Computed values

[r²SCAN+rVV10] mercurous nitrate (HgNO3) in No. 4: calculated direct gap Eg^dir = 3.24 eV, calculated fundamental gap including spin–orbit effects = 3.19 eV
[r2SCAN] Cs2ZrSe3 in No. 63: non-SOC r2SCAN band gap = 1.69 eV
[r²SCAN+rVV10] K3DyAs2S8 in C2/c: volume per atom = 26.6 Å3/atom
[r²SCAN+rVV10] La2YFeBi in No. 123: unscreened Drude plasma frequency ħω_p = 4.39 eV, smallest principal Drude plasma energy ħω_p = 3.65 eV, lowest bulk plasmon energy = 12.76 eV, solar absorptance of an opaque sample = 49 %, light transmittance τv of a 10 nm layer = 28 %, hyperbolic bandwidth = 0.00 eV